Calculated properties

| compound | space group | functional | remark | E$_{form}$ [eV/atom] | experiment |
|---|---|---|---|---|---|
| Ti$_2$WRh | #123 | DFT-r2SCAN | - | -0.49 | - |
| Zr$_2$RuN$_3$ | #164 | DFT-PBEsol | - | -1.20 | - |
| MgCu2SiOTe3 | Cm | DFT-r2SCAN | - | -0.61 | - |
| W3Te4 | P63/m | DFT-HSE06 | - | 0.24 | - |
| Mn$_3$Mo | #71 | revTPSS | doubtful: it includes the strain energy of another functional's geometry | 0.30 | - |
| GaInS$_2$ | #160 | DFT-r2SCAN | - | -0.51 | - |
| PtIr$_2$ | #164 | RPA@r²SCAN | doubtful: it includes the strain energy of another functional's geometry | 0.05 | - |
| ScMoB$_2$ | #38 | DFT-HSE06 | doubtful: it includes the strain energy of another functional's geometry | -0.65 | - |
| LiMgGaO3 | Imm2 | DFT (LDA) | doubtful: it includes the strain energy of another functional's geometry | -2.52 | - |
| ordered CdS₀.₂Se₀.₂Te₀.₆ | R3m, no. 160 | SCAN+rVV10 | - | -0.52 | - |
| In3S2 | R-3m | DFT-HSE06 | - | -0.41 | - |
| SrCaSi$_4$ | #119 | PET-OMat-S (machine-learned potential) | - | -0.36 | - |
| MAX-phase Ti$_2$AlN | - | DFT (LDA) | - | -1.43 | - |
| Pb$_4$Se$_2$STe | #65 | DFT-HSE06 | - | -0.55 | - |
| karelianite (V$_2$O$_3$) | - | DFT (LDA) | doubtful: it includes the strain energy of another functional's geometry | -2.60 | formation enthalpy -296 kcal/mol (298 K) |
| NiCoGa2 | P4/mmm | OFR2 | doubtful: it includes the strain energy of another functional's geometry | -0.32 | - |
| TiZrC | #156 | RPA@r²SCAN | - | -0.61 | - |
| ZnLaRu$_2$Ge$_2$ | #99 | rev-vdW-DF2 | - | -0.40 | - |
| In$_2$GaBSb$_4$ | #25 | DFT-HSE06 | - | 0.06 | - |
| AuPdCuSn | I-4m2 | MACE-MPA-0 (machine-learned potential) | - | -0.21 | - |
| SrInAlSe$_4$ | #125 | DFT-PBEsol | - | -1.12 | - |
| PbGe$_3$Se$_2$Te$_2$ | #8 | PET-OMat-S (machine-learned potential) | - | -0.23 | - |
| BeCu$_2$SnSe$_2$S$_2$ | #5 | r²SCAN-L | - | -0.52 | - |
| ScAl$_2$Si$_2$ | #164 | DFT-HSE06 | - | -0.33 | - |